[r²SCAN+SOC] monoclinic InHf2Te4 in P2/m (remark: doubtful: it includes the strain energy of another functional's geometry): formation energy from the elements = -0.78 eV per atom
[HSE06+D3(BJ)] C2N2Se in Cmce, at 2 GPa: calculated minimum vertical band gap = 4.566 eV
[optB88-vdW] orthorhombic V3C in Cmcm: N(E) within ~0.2 eV of EF = 0.547 states/eV per atom
[optB88-vdW] trigonal SiSb4Te7 in P-3m1: volume = 33.0 Å^3/atom
[WC] NbO-type molybdenum mononitride (remark: doubtful: it includes the strain energy of another functional's geometry): energy per atom referenced to the P63/mmc structure = 80.80 meV/atom
[PET-OMat-S (machine-learned potential)] rhombohedral Pt3Zn2 in R-3m: arithmetic mean of the Voigt and Reuss shear moduli = 41.27 GPa, Young's modulus (Voigt–Reuss–Hill average) = 113.9 GPa, stiffness matrix element C11 = 235.9 GPa, stiffness matrix element C12 = 126.0 GPa, stiffness matrix element C13 = 110.3 GPa, stiffness matrix element C33 = 261.7 GPa
[LDA] CoPdAs in P4/nmm: N(E) within ~0.2 eV of EF = 0.211 states/eV per atom
[SevenNet-l3i5 (machine-learned potential)] Au2CdZn in P4/mmm (remark: doubtful: it relaxed to a cell whose proportions differ from the given one's by over 8%): volume = 17.8 Å^3/atom